Computed values

ordered Zr0.5Ti0.5Si2 [Amm2], Sb_Si (site 4 of 4), substituted fraction x = 1/20 by DFT (LDA) => density of electronic states g(E) within roughly 0.4 eV on either side of the Fermi level 0.323 states/eV per atom
SrPd2As2 [P2/m] by DFT-r2SCAN => density of electronic states g(E) within roughly 0.4 eV on either side of the Fermi level 0.347 states/eV per atom
CuPt-ordered GaAs0.5Sb0.5 [R3m], Sb_i⁰, supercell size: 28 atoms by DFT-PBEsol => density of electronic states g(E) within roughly 0.4 eV on either side of the Fermi level 0.130 states/eV per atom
CoSO [P3m1], neutral S-on-Co antisite, 27-atom cell by DFT-PBEsol (remark: doubtful) => density of electronic states g(E) within roughly 0.4 eV on either side of the Fermi level 0.710 states/eV per atom